crystal	case	method	remark	isotropic ⁴⁷Ti hyperfine coupling a [MHz]	axial ⁴⁷Ti hyperfine coupling b (A∥ = a + 2b) [MHz]
rutile titanium(IV) oxide	Ti-site Ir (Ir_Ti), charge +1, spin 1, about D2h symmetry, nucleus: Ti with 6 O at 1.88 to 2.05 Å, 3.61 Å from the atom with the most spin, mean of 4 alike	DD-PBE0 on HSE06 geometries	hardly checked against measurements for such a metal	-0.19	-0.30